Simulation summary

* (111) L12 FeNi3 surface, slab thickness = 8.2 Å: DFT (PBEsol) magnetic moment 1.22 μB/atom
* Co8Si2VGe [Pm]: DFT (PBE) magnetic moment 0.20 μB/atom